Simulation summary

monoclinic KNaTi2Te4 [P2/c], (011) slab by r²SCAN -> surface energy γ 0.26 J/m^2
Bi6Po2Te4Se3 [C2/m] by r²SCAN+D4 -> magnetization M 0.00 μB per atom
monoclinic GaNbWS5 [Pm] by r²SCAN+rVV10 -> crystal density 5.29 g/cm^3, energy above the lowest-energy combination of other phases 55 meV atom⁻¹, cohesive energy E_c 5.17 eV/atom, DOS(E_F) 0.22 per eV per atom
hexagonal Ba2FeCrO5 [P-62m] by r²SCAN+U -> V/N 15.6 Å^3/atom